Calculated properties

We ran PBE0 on NaCl-type TmTe (4f in valence) and found that its bulk modulus is 38 GPa. Measurements on it find a bulk modulus of 38 GPa (single crystal, 300 K, from (c11+2c12)/3). When GaP is calculated with r2SCAN+rVV10, the longitudinal speed of sound is 6.34 km/s, the transverse speed of sound is 3.73 km/s and the Debye temperature is 449 K. As measured, GaP (F-43m) has a longitudinal speed of sound of 6.32 km/s (298 K), a transverse speed of sound of 3.75 km/s and a Debye temperature of 456 K (zincblende).